DFT results

Al5B2As7 in R3m was studied in DFT (r2SCAN), where its calculated band gap Eg equals 0.67 eV.